DFT results

- substitutional P on Al sites at the IrAl(110)/O-terminated α-quartz SiO2(0001) coincidence interface, Al replaced by a solute atom 1.7 Å from the interface, coverage one solute per 1.27 nm², 10 and 6 surface cells matched, relative rotation 0°, SiO2 strained 1.4% and -0.6%: r2SCAN meta-GGA (remark: not checked against measurements; an idealized interface, with no sites tried inside the SiO2; the partner has distorted; the host has moments that may be an artifact) E_seg relative to a substitutional site in bulk IrAl (negative if bound) -2.26 eV